Computed values

- gaseous P(OH)(OiPr)2, name: hydroxydiisopropoxyphosphine: ωB97X-D3(BJ) shortest P–O bond length (central atom to ligand) 1.622 Å, longest centre–ligand distance r_max(P–O) 1.638 Å, narrowest O–P–O angle 97 °, max. bond angle O-P-O 103 °